DFT results

Task: estimate the PBE0-D3(BJ) result for the gas-phase reaction Sc(OEt)3 → Sc(OH)(OEt)2 + C2H4.
Answer: modulus of the imaginary harmonic frequency of the transition structure 1759 cm⁻¹, internuclear distance of the partially broken C-H bond in the activated complex 1.522 angstrom, internuclear distance of the partially broken O-C bond in the activated complex 1.725 angstrom and forming O-H bond length in the transition state 1.163 angstrom

Q: What does B2GP-PLYP-D3(BJ)//ωB97X-D3(BJ) give for gaseous OsS (name: osmium monosulfide) (remark: not checked against measurements)?
A: The vertical ionization energy is 8.35 eV.

Q: What does HSE06 on r2SCAN geometries give for an O atom (bonded to 2 In and 1 Ga at 1.84 to 2.14 Å) in low-density amorphous structure of InGaZnO4 at 4.75 grams per cubic centimetre (non-defective cell, melt-quench realization 1) (remark: such values missed their lab check; a learned potential made the glass)?
A: The NQCC C_Q for ¹⁷O is 4.66 MHz.

Q: What does HSE06 (partly with r2SCAN force constants) + T-matrix and Boltzmann transport give for a strontium atom occupying a gallium lattice site in zinc-blende gallium arsenide (charge state -1, off-center Sr, free-carrier scattering neglected, defect concentration 1×10²⁰ cm⁻³) (remark: the same calculation in r2SCAN missed its lab check on dopants that give free carriers; the defect's scattering is probably a little low; from a small supercell, whose images affect the defect strongly)?
A: The k_L (T = 200 K) is 23.3 W/(m K), the k_L (T = 400 K) is 14.7 W/(m K) and the k_L (T = 600 K) is 10.8 W/(m K).

Task: estimate the ωB97M-V/SMD//B3LYP-D4 with no outer waters result for the dication [Ru(C3H4N2)(H2O)5]²⁺ in water (octahedral, singlet, ligand bound by 1 ring N, protonated at ring N; ligand, in any protonation state: pyrazole).
Answer: Ru–N(ring) Wiberg bond index 0.47, WBI_min(Ru–OH2) 0.24 and max. WBI(Ru–OH2) 0.29

Task: estimate the r2SCAN+rVV10 result for the reaction Ru(tmm)(CO)3 → Ru(tmm)(CO)2* + CO (Ru(tmm)(CO)3 = tricarbonyl(trimethylenemethane)ruthenium) at a full inhibitor layer of dichlorodimethylsilane (bound by SiMe2Cl2 + H* → SiC2H6Cl* + HCl; 2.6 per nm²), less one molecule per cell, on non-crystalline Si3N4 with 4.3 surface NH2 and 4.3 surface NH per square nanometer (slab cell with a surface area of 1.16 nm²) (remark: not checked against measurements; its edge-sharing tetrahedra may be unusually reactive; one patch of a glass that a learned potential made; the slab has a lower form).
Answer: ΔE, separated reactants → adsorbed products 0.83 eV and reaction energy from the separated reactants to the separated products 0.92 eV

Q: What does harmonic transition-state theory on RPBE//rev-vdW-DF2 give for the reaction HCOOH* → CHOH* + O* on Ni(111)?
A: The log10(k_1/s⁻¹), forward step, T = 200 °C is -2.8, the log10(k_1/s⁻¹), forward step, T = 300 °C is -0.2, the log10(k_1/s⁻¹), forward step, T = 400 °C is 1.6, the log10 k_b (s⁻¹ per site, unit coverages) at 300 °C is 4.1 and the log10 of the reactive sticking probability at 300 °C is -16.4.

Q: What does TASK give for hexagonal PdBi (#194) (remark: not checked against measurements)?
A: The S_F, summed over both spins is 29.2 Å⁻², the average carrier speed at the Fermi level is 11.4 ×10⁵ m/s and the density of states at the Fermi level is 0.377 states/(eV atom).

Task: estimate the r2SCAN+rVV10 result for the ligand transfer Cl* + HCOOH → HCOO* + HCl, which hands HCOO to a top Zn atom (originally bonded to 4 Cl) on exposed (100) plane of delta-phase ZnCl2 (A = 1.82 nm² per surface cell).
Answer: difference in zero-point energy between the transition state and the adsorbed state (TS minus adsorbed) -0.13 eV, ΔZPE‡ (separated reactants → TS) -0.09 eV, ZPE correction to the adsorption energy before reaction 0.05 eV and ΔE_ZPE for the reaction, from isolated reactants to isolated products -0.11 eV

Q: What does HSE06-D3//r2SCAN+rVV10 give for TaI5 adsorbed on α-cristobalite SiO2(101) with 4.9 single silanols per nm² (coverage 0.61 per nm², intact) (remark: the same calculation in r2SCAN+rVV10 missed its lab check)?
A: The binding energy to the surface (negative if bound) is -1.44 eV.

Task: estimate the rev-vdW-DF2 result for an ordered monolayer of the phosphonic acid C12H24F3O3P (R-PO(OH)2 → RPO3H* + ½ H2, R = 12,12,12-trifluorododecyl) on bare Ru(0001) (3.97 molecules per nm², 1 per cell) (remark: not checked against measurements).
Answer: SAM formation energy per molecule vs the unfunctionalized surface and gas-phase precursor (negative if exothermic) -3.02 eV, area-normalised energy of reaction between the uncoated substrate and the vapour (negative when exothermic) -12.0 eV/nm² and work function of the bare surface 5.34 eV

Q: What does rev-vdW-DF2 give for atomic C adlayer on Ir(211) (lateral cell area: 1.09 nm²) (remark: the surface itself rearranges; at best metastable in rev-vdW-DF2; lies above a mixture of thinner and denser layers in rev-vdW-DF2; may be far too high, as forms that rebuild the surface were set aside)?
A: The Φ at 12.8 adsorbates per nm² is 5.58 eV and the average Bader charge per adsorbate at a coverage of 12.8 nm⁻² is -0.47 e.

Q: What does r2SCAN give for a silicon–hydrogen defect pair (Si_Al–H_i) in sapphire (aluminum oxide) (charge -1, C3 symmetry, local vibrational mode: the highest of 2, mainly a stretch of Si-H)?
A: The KE(defect H)/KE(mode) is 0.98 and the angle of the mode eigenvector to the crystallographic c axis at the defect's hydrogen atom is 0 deg.

Q: What does ωB97M-V//ωB97X-D3(BJ) give for the gas-phase dissociation GeH3(OSiMe3)⁺ → GeH2(OSiMe3)⁺ + H (remark: not checked against measurements)?
A: The energy change on dissociation at 0 K is 1.43 eV.

Q: What does HSE06 on r2SCAN geometries give for an O atom (bonded to 1 In, 1 Ga and 2 Zn at 1.79 to 2.26 Å) in amorphous In-Ga-Zn oxide (In:Ga:Zn = 3:2:1) (defect-free, quenched sample 1) (remark: such values missed their lab check; a learned potential made the glass; the sign means little, as η is near 1)?
A: The NQCC C_Q for ¹⁷O is -2.58 MHz.

Q: What does B2GP-PLYP-D3(BJ)//ωB97X-D3(BJ) give for the gas-phase dissociative electron attachment e⁻ + InCl3(NHMe2) → InCl2(NHMe2)⁻ + Cl (remark: not checked against measurements)?
A: The thermodynamic energy threshold E_thr at 0 K is 1.35 eV.

Q: What does rev-vdW-DF2 give for AlH2(Me-amd)/Rh(111) (Me-amd: N,N'-dimethylacetamidinate) (remark: a bond is so stretched that an adsorbate may be little more than its pieces; some starts fell apart, so it may be short-lived)?
A: The shortest interfacial Al–Rh bond, adsorbate Al to surface Rh is 2.43 angstrom, the shortest interfacial H–Rh bond, adsorbate H to surface Rh is 1.61 angstrom, the longest intra-adsorbate Al-N bond length is 1.93 angstrom, the longest intra-adsorbate C-N bond length is 1.44 angstrom, the length of the Al–C bond in the adsorbed state is 2.35 angstrom and the intra-adsorbate C–C bond length is 1.49 angstrom.

Task: estimate the LAK on r2SCAN geometries result for an O atom (bonded to 1 In, 2 Ga and 1 Zn; 3.71 Å from the defect) at interstitial H (charge +1; as a hydroxyl; nearest metals Zn at 2.3 Å, Ga at 2.5 Å, Zn at 2.5 Å, In at 2.6 Å and Zn at 2.9 Å) in a-InGaZnO (In:Ga:Zn = 1:1:4) (remark: such values missed their lab check; a learned potential made the glass; includes a lasting rearrangement of the glass).
Answer: NQCC C_Q for ¹⁷O 1.37 MHz

Q: What does PBE0-D3(BJ) on r2SCAN+rVV10 geometries give for one CO2 molecule in non-crystalline SiCN hydrogenated to 39 at.% H (cell formula Si36N22C28H54) (remark: not checked against measurements; the glass is a bond-switching model; for the intact gas, which may also react with the glass; in some cells the top is approximate, as no saddle converged)?
A: The median percolation barrier for permeation through 5 glass cells, each measured from the free gas is 0.22 eV and the median migration energy E_m of 5 model cells (deepest site to the peak of the lowest-barrier path across the glass) is 0.59 eV.

Task: estimate the PBE0-D3(BJ)//ωB97X-D3(BJ) result for the gas-phase dissociative ionization e⁻ + TiCpF → TiF⁺ + Cp + 2 e⁻ (remark: not checked against measurements).
Answer: thermodynamic energy threshold E_thr at 0 K 11.34 eV

Q: What does rev-vdW-DF2//r2SCAN+rVV10 give for a rearranged form of fluorinated β-Ga2O3(010), with terminal F and bridging F, after replacing 2.2 O per nm² by 2 F each (1.37 nm² cell) (remark: a rebuilt layer, which a real surface needn't reach)?
A: The vacuum level shift relative to the unmodified surface, referenced to the electrostatic potential deep in the slab is 0.23 eV.

Task: estimate the r2SCAN with spin–orbit coupling + Boltzmann transport with a constant relaxation time result for tetragonal Zr2PdH2 (#139) (r2SCAN-relaxed structure) (remark: the same calculation in r2SCAN missed its lab check on Hall coefficients for a constant mean free path).
Answer: ordinary Hall coefficient for B ∥ a and ω_cτ ≪ 1 at 295 K (R_H < 0 for electrons) -0.906 ×10⁻¹⁰ m³/C, normal Hall coefficient at 295 K in a weak magnetic field parallel to c (negative for n-type conduction) 0.451 ×10⁻¹⁰ m³/C and directional mean of the ordinary Hall coefficient for ω_cτ ≪ 1 at 295 K (R_H < 0 for electrons) -0.454 ×10⁻¹⁰ m³/C

Task: estimate the LC-ωPBE-D3(BJ)/SMD//B3LYP-D4 result for the cleavage of the W–O bond by aqueous OH⁻ in the WO2(OH)-OWO2OH cluster model of WO3 (1 further explicit water, etchant at 1 mol/L, hydrolysis) (remark: this method missed its lab check; includes the metal's uptake of water; the metal may hold too few waters; with so few waters the separated reactants lie too high, so the etchant seems too reactive; forms with a further bridge, which can be much lower, were left out).
Answer: G_rel of the reactant complex (RC) at 25 °C, with the infinitely separated reactants set to zero -106.1 kJ/mol, Gibbs energy of the activated complex for tungsten–oxygen bond rupture minus that of the isolated reactants at 25 °C -96.9 kJ/mol and ΔG(separated reactants → product complex) at 25 °C -105.8 kJ/mol

Q: What does ωB97M-V//ωB97X-D3(BJ) give for the gas-phase dissociation HfCl4(PMe3)⁻ → HfCl4⁻ + PMe3 (remark: not checked against measurements)?
A: The energy change on dissociation at 0 K is 0.75 eV.